Calculated properties

LaY2Cu3O6 in C2/m was studied in r2SCAN, where its mean electronic relative permittivity equals 4.625 and its long-wavelength refractive index (mean over directions) equals 2.151.
CaN6 in P21/m was studied in PBEsol, where its mean electronic relative permittivity equals 3.177 and its long-wavelength refractive index (mean over directions) equals 1.782.
Within PBEsol, ordered Ga0.25Al0.75P0.25As0.75 in Pmm2 is found to have a mean electronic relative permittivity of 9.959 and a long-wavelength refractive index (mean over directions) of 3.156.
InGaAl6N8 in P3m1 was studied in PBEsol (remark: doubtful), where its mean electronic relative permittivity equals 5.176, its mean lattice thermal conductivity at 300 K equals 90.11 W/(m K), its lattice thermal conductivity across the c axis at 300 K equals 121.5 W/(m K), its mean lattice thermal conductivity at 300 K with a single isotope of each element equals 92.38 W/(m K) and its long-wavelength refractive index (mean over directions) equals 2.275.
Within PBEsol, AuScO2 in R-3m is found to have a mean electronic relative permittivity of 7.726 and a long-wavelength refractive index (mean over directions) of 2.780.
Within r2SCAN, BaSr2CaTa2O9 in P-3m1 is found to have a mean electronic relative permittivity of 4.075, a long-wavelength refractive index (mean over directions) of 2.019 and a birefringence (extraordinary less ordinary index) of -0.035.
Within r2SCAN+D4, BaSrGa4O8 in F-43m is found to have a mean electronic relative permittivity of 3.974, a long-wavelength refractive index (mean over directions) of 1.994 and a birefringence (extraordinary less ordinary index) of 0.000.
Within PBEsol, Li3Y2ScS3Te3 in P31m is found to have a mean electronic relative permittivity of 6.974 and a long-wavelength refractive index (mean over directions) of 2.641.